DFT results

Calculations on In5N2As3 [#8] with DFT-PBEsol yield a density of states N(E) averaged over approximately E_F ± 0.4 eV of 0.067 states/eV per atom.